Within PET-OMat-S (machine-learned potential), In₃GaAl₂As₆ [Pm] is found to have a shear modulus (Hill average) of 30.29 GPa, a Young's modulus (Hill average) of 76.81 GPa, a highest zone-centre vibration of the computed cell of 333.3 cm⁻¹, an energy of mixing from In2AlAs3 and Ga2AlAs3 in the Pm structure of 11.31 meV/atom, a Poisson's ratio (Hill average) of 0.268 and a Vickers hardness (empirical estimate) of 4.574 GPa. The (100) facet of ThRu₂Ge₂ [I4/mmm] (4.2-Å-thick slab) was studied in DFT-PBEsol, where its surface energy equals 1.83 J/m2. The (11-20) surface of Al2PSb [P3m1] (8.2 Å film) was studied in HSEsol, where its calculated smallest direct gap equals 1.837 eV. Within PBE0@PBE, the (100) facet of Ga₃Al₂As₅ [Imm2] (4.1-Å-thick slab) is found to have a calculated smallest direct gap of 3.074 eV. Experiment gives Al0.40Ga0.60As (alloy, F-43m) a band gap of 1.92 eV (film, 296 K, band-edge photoluminescence peak energy, composition by AES).